Simulation summary

YSc2GaO (P4/mmm) by HSE06 → computed band gap 0.0 eV
Al2NiSi (P63/mmc) by MACE-MPA-0 (machine-learned potential) → formation energy -0.2 eV per atom
Fr2MnI2Cl4 (I4/mmm), -1% biaxial strain in the (001) plane by PBEsol → largest spin moment on one atom 2.898 μB, energy relative to the unstrained cell 0.444 meV/atom, mean in-plane stress, positive in tension -0.212 GPa
ordered HgSe₀.₅Te₀.₅ (P3m1), +2.25% uniaxial strain along [1-100] by BEEF-vdW → lowest optical phonon at the zone centre (negative if imaginary) 13.79 cm⁻¹
Na₂LiInBr₂Cl₄ (P1), +0.8% uniaxial strain along [100] by LDA → volume 24 Å³ per atom
ScGaN2 (P2/m) by PBEsol → volume 10 Å³ per atom
In₃GaS₂Te₄ (P1) by r2SCAN → hole mass (harmonic mean over directions) 0.442 m_e, highest zone-centre vibration of the computed cell 364.4 cm⁻¹, energy of mixing from Ga2STe2 and In2STe2 in the Cc structure 2.092 meV/atom
Fe₂NiPb (F-43m) by r2SCAN → volume 14 Å³ per atom
Gd₃TiO (P-4m2) by PBEsol (remark: doubtful) → transverse speed of sound in a polycrystal 2.272 km/s, elastic Debye temperature 270.9 K
SrIrSi (P4/nmm) by PBEsol → lowest optical phonon at the zone centre (negative if imaginary) 102.8 cm⁻¹, resistivity from phonons at 300 K (in the basal plane) 33.63 μΩ cm, resistivity from phonons at 300 K (along c) 20.13 μΩ cm, electron-phonon coupling constant λ 0.324, electrons' mean free path at 300 K 7.781 nm
cesium hexafluorobromate (CsBrF₆) (R-3m) by HISS+SOC → computed band gap 5.7 eV
In2Al2P3Sb (R3m), +2% biaxial strain in the (11-20) plane by r2SCAN+SOC → volume 26 Å³ per atom
LiZn₂GaMg (I-4m2) by r2SCAN → density 4.082 g/cm³, mean distance to the nearest neighbour 2.633 Å, lattice constant a 3.967 Å, lattice constant c 11.98 Å, mean distance from the Mg site to its 8 nearest neighbours 2.744 Å
ScHfN₂ (R-3m) by PBEsol → density of states within about 0.2 eV of the Fermi level 0.221 states/eV per atom, mean Fermi velocity 8.736 10⁵ m/s, shear modulus (Hill average) 184.0 GPa, Young's modulus (Hill average) 441.4 GPa, Drude plasma energy (mean over directions) 6.798 eV, Drude plasma energy (in the basal plane) 6.790 eV
Ta₂WV₂C₅ (P3m1) by PBEsol → bulk modulus 320 GPa
Cu2MnSiSe2Te2 (Fmm2) by HSE06 (remark: without LO-TO splitting) → highest zone-center phonon 388 cm⁻¹
Sc2SSe2 (Immm), +3% biaxial strain in the (001) plane by PBEsol → volume 23 Å³ per atom
LuInV₂O₈ (I-4) by PBEsol (remark: without LO-TO splitting) → highest zone-center phonon 818 cm⁻¹
K4OBrI (I4mm) by TASK → electron effective mass 0.47 electron masses
MgTlBiCl₆ (P312) by HSE06 → density 3.738 g/cm³, mean distance to the nearest neighbour 2.631 Å, lattice constant a 6.848 Å, lattice constant c 7.114 Å, mean distance from the Bi site to its 6 nearest neighbours 2.719 Å
ordered Sc₀.₅Al₀.₅N (R-3m), at 5 GPa by r2SCAN → lattice constant a 3.019 Å, lattice constant c 14.67 Å, density 4.299 g/cm³, mean distance to the nearest neighbour 2.101 Å, shortest distance from N to its first shell of neighbours 2.071 Å, longest distance from N to its first shell of neighbours 2.191 Å
MgCdSTe (P3m1) by r2SCAN → volume 29 Å³ per atom
BeAg₂GeTe₄ (I-42m) by PET-OMAD-S (machine-learned potential) (remark: without LO-TO splitting) → highest zone-center phonon 448 cm⁻¹
SrPbFeBiO₆ (F-43m) by PBEsol+U (remark: not the ground state) → computed band gap 0.5 eV
In4N2PAs (P-42m) by r2SCAN (remark: metallic, and in good metals electrons carry most of the heat; the lattice part leaves out scattering by electrons, so may be too high) → lowest optical phonon at the zone centre (negative if imaginary) 73.06 cm⁻¹, mean lattice thermal conductivity at 300 K 19.95 W/(m K), lattice thermal conductivity across the c axis at 300 K 21.23 W/(m K), lattice thermal conductivity along the c axis at 300 K 17.40 W/(m K), mean lattice thermal conductivity at 300 K with a single isotope of each element 19.99 W/(m K)
CdTlAsSe (R3m) by mBEEF → volume 30 Å³ per atom
rhombohedral BiAlO3 (R3c) by HSE06 → computed smallest direct gap 4.138 eV
Mg₅CdZn₂O₈ (P4/mmm) by PBEsol → electron effective mass 0.29 electron masses
TaTiPd₂Cu₂Al₂ (P-4m2) by SCAN → computed band gap 0.0 eV
Y₆NbO₁₂ (R-3) by r2SCAN → formation energy -3.6 eV per atom
AgInI₄ (I-4) by r2SCAN → volume 43 Å³ per atom
ordered Al₀.₅In₀.₅Ni (P6₃/mmc) by PBEsol → elastic constant C33 221.7 GPa, elastic constant C44 72.54 GPa, Poisson's ratio (Hill average) 0.279, longitudinal speed of sound in a polycrystal 5.584 km/s, transverse speed of sound in a polycrystal 3.090 km/s, elastic Debye temperature 425.3 K